| Compound | Symmetry | Case | Method | Remark | Result |
|---|---|---|---|---|---|
| Ca₂MnO₆Sb | P2₁/m, no. 11 | V_O⁰ defect, 2e site (0.92, 0.25, 0.97), under O-rich conditions | r2SCAN+U | - | defect formation energy 3.13 eV |
| Mg2Ti3O8 | P63mc | Mn on Mg's site, site 2b at 1/3 2/3 0.39 | r2SCAN with HSE06 band edges | further charges may be stable | PL FWHM (300 K, hole capture, initial charge +1) 0.72 eV |